{"formula": "TiNiCu2 (101) surface", "sg": "No. 129", "case": "8.8 Å film", "xc": "PBEsol", "work function φ [eV]": 4.66}